Simulation summary

compound	space group	system	method	HSE06 electron effective mass along the lightest direction [m₀]	HSE06 conduction-band effective mass in the heavy-mass direction [m₀]	assured HSE06 electron DOS effective mass [m₀]	Nv*K* (electrons, HSE06)	assured Nv*K* for electrons (HSE06)	minimum vertical separation between the two lowest conduction bands near the CBM (HSE06) [eV]
Sb2OS2	Pnma	carriers: electrons	HSE	0.34	1.78	0.68	1.3	1.3	0.22
thallium sulfide Tl2S3	P6_3mc	carriers: both	HSE	0.36	0.44	1.42	7.1	7.1	0.00
Sb2SeS2	Pnma	carriers: electrons	HSE	0.17	6.38	1.51	7	7	0.00
ordered Hg0.2Zn0.8Te	P2_1	carriers: both	HSE	0.10	0.12	0.11	0.9	0.9	0.24